First-principles data

hybrid DFT (HSE06) gives Fr2Ga2Sb2O7 (space group P-3m1) a computed energy band gap of 4.71 eV.
hybrid DFT (HSE06) predicts that BaAg2HfS4 (space group I222) has a computed energy band gap of 1.83 eV.
hybrid DFT (HSE06) predicts that BiAuS2 (space group R-3m) has a computed energy band gap of 1.44 eV.
hybrid DFT (HSE06) gives ordered CsBr0.2Cl0.8 (space group I4/m) a computed energy band gap of 5.77 eV.